We ran vdW-DF3-opt1 on the (001) facet of PdBiTe in No. 198 (t$_{film}$ = 13.3 Å) and found that its density of states within about 0.2 eV of the Fermi level is 0.496 states/eV per atom.

When the (010) facet of Ca$_2$CdSb$_2$ in No. 62 (t$_{film}$ = 4.6 Å) is calculated with HISS+SOC, the electron affinity is 3.11 eV.

We ran HISS on the (001) facet of ZrCd in No. 129 (t$_{film}$ = 8.9 Å) and found that its work function is 3.88 eV.

When GaAl3N2P2 in Cm is calculated with r2SCAN, the lattice constant a is 13.02 Å, the lattice constant b is 3.463 Å, the lattice constant c is 5.993 Å, the density is 3.329 g/cm³, the mean distance to the nearest neighbour is 2.039 Å and the β of the conventional cell is 117.4 °.

When In2Sn2O7 in C2/m is calculated with MACE-MPA-0 (machine-learned potential), the bulk modulus is 88 GPa.

We ran r2SCAN on the (100) facet of AgZn$_2$AlSe$_4$ in No. 121 (t$_{film}$ = 14.4 Å) and found that its ionization potential is 6.00 eV.

When a neutral native Hg interstitial (Hg$_{\mathrm{i}}$) in AcHgO$_6$I in No. 149 (27-atom supercell) is calculated with HSE06, the calculated widest gap near the Fermi level is 1.752 eV and the calculated gap between filled and empty levels is 1.752 eV.

We ran MACE-MPA-0 (machine-learned potential) on the (100) facet of PbB$_2$Se$_4$ in No. 97 (t$_{film}$ = 7.4 Å) and found that its surface energy is 0.19 J/m2.

We ran MGGAC on the (110) facet of TaNi$_2$Al in No. 225 (t$_{film}$ = 12.6 Å) and found that its density of states within about 0.2 eV of the Fermi level is 0.597 states/eV per atom.

We ran r2SCAN on Y5HfP6 in C2/m and found that its density of states within about 0.4 eV of the Fermi level is 0.171 states/eV per atom.

When the (111) facet of vacancy-ordered double perovskite Rb$_2$ZrCl$_6$ (t$_{film}$ = 11.7 Å) is calculated with PBEsol, the electron affinity is 3.29 eV.

When a neutral Mg vacancy (VMg) in MgY$_4$Ga$_3$ in No. 123 (32-atom supercell, elemental reference states) is calculated with r2SCAN-L (remark: doubtful: it includes the strain energy of another functional's geometry), the formation energy is 0.40 eV.

When Mg substituting for Sb (6-fold site) in Sb4Te3 in R-3m (1 in 16) is calculated with WC, the calculated gap between filled and empty levels is 0.000 eV.

We ran r2SCAN on Al substituting for Ti (AlTi) in Ni3Sn-type Ti$_3$In (1 of 18 replaced) and found that its density of states within about 0.4 eV of the Fermi level is 1.100 states/eV per atom.

We ran PBEsol on the (110) facet of Au$_4$Ag$_5$ in No. 139 (t$_{film}$ = 18.3 Å) and found that its density of states within about 0.2 eV of the Fermi level is 0.258 states/eV per atom.

When the (100) facet of Y$_4$CS$_3$ in No. 139 (t$_{film}$ = 5.4 Å) is calculated with PET-OMat-S (machine-learned potential), the surface energy is 0.57 J/m2.

When a two-dimensional crystal of ScOI is calculated with HSE06, the electron affinity is 3.25 eV.

When NaLi$_2$Sb in No. 225 is calculated with optB86b-vdW, the calculated widest gap near the Fermi level is 0.752 eV and the calculated gap between filled and empty levels is 0.752 eV.

We ran HSE12 on Te substituting for As (TeAs) in Sr$_2$Cr$_3$As$_2$O$_2$ in No. 5 (1 of 8 replaced) and found that its net spin moment of the cell is 12.51 μB and its largest spin moment on one atom is 3.643 μB.

We ran r2SCAN on a neutral La-on-Au antisite in La3Au2Cu4 in C2/m (27-atom cell, from the pure elements) and found that its formation energy is 2.46 eV.

When the (010) facet of PdCu$_5$Zn$_6$ in No. 65 (t$_{film}$ = 5.7 Å) is calculated with HISS, the work function is 4.37 eV.

We ran HISS on a (10$\bar{1}$0)-oriented slab of Na$_3$Sr$_3$Sb$_2$Bi (thickness t ≈ 14 Å (ordered-cell indices)) and found that its electron affinity is 2.08 eV.

When Hf substituting for Ti (HfTi) (6-fold site) in Ti$_5$CuSb$_2$ in No. 140 (dopant: Hf, 10%) is calculated with r2SCAN-L, the density of states within about 0.4 eV of the Fermi level is 1.142 states/eV per atom.

We ran r2SCAN on AgAs2CuO4 in P1, #1 and found that its density is 5.011 g/cm³, its mean distance to the nearest neighbour is 1.848 Å, its lattice constant a is 4.564 Å, its lattice constant b is 5.028 Å, its lattice constant c is 6.620 Å and its mean distance from Cu to its 4 nearest neighbours is 2.287 Å.